We ran rVV10 on ordered GaTe₀.₁₂₅Se₀.₈₇₅ [P3m1, #156] (+1.5% uniaxial strain along [11-20]) (remark: doubtful: the gap is so narrow that the bands may be crossed or inverted) and found that its computed energy band gap is 0.07 eV.

When Ga₃Al₂AsSb₄ [Imm2, #44] (+1.5% uniaxial strain along [010], other dimensions held) is calculated with GW (G0W0 from HSE06), the computed energy band gap is 1.04 eV.

We ran OFR2 on zinc blende SiC and found that its computed energy band gap is 1.40 eV. As measured, SiC (F-43m) has a band gap of 2.39 eV (3C).

When Cs₂TlGaCl₆ [Fm3̄m, #225] is calculated with SCAN, the computed energy band gap is 2.74 eV.

When η-AuSn₄ [Ccce, #68] is calculated with HSE03+SOC, the computed energy band gap is 0.00 eV.

We ran HISS on ZrSnS₂Se₂ [Cm, #8] and found that its computed energy band gap is 0.78 eV.

When NbAg2 [P6/mmm] is calculated with PBEsol+DMFT, the computed energy band gap is 0.00 eV.

We ran DFT (LDA) on ordered Sc₀.₅Ga₀.₅N [P4/nmm, #129] (on the lattice of ScInN2) and found that its computed energy band gap is 0.51 eV.

We ran HSE06+D3(BJ) on OsHCl6 [C2/m] (at 2 GPa) and found that its computed energy band gap is 1.68 eV.

When HfTiIn [P4/nmm, #129] is calculated with DFT (LDA), the computed energy band gap is 0.00 eV.

We ran hybrid DFT (HSE06) on ordered Li₂S₀.₅Se₀.₅ [R3̄m, #166] and found that its computed energy band gap is 3.87 eV.

When LiInTe₂ [P3̄m1, #164] (+1.5% uniaxial strain along [11-20]) is calculated with GW (G0W0 from HSE06), the computed energy band gap is 0.92 eV. Measurements on unstrained LiInTe2 (chalcopyrite, I-42d) find a band gap of 1.46 eV.